{"formula": "AgCdVO₄", "sg": "Pnma", "case": "[001] axis strained uniaxially by -2.4%", "xc": "LAK", "theoretical energy band gap [eV]": 2.37}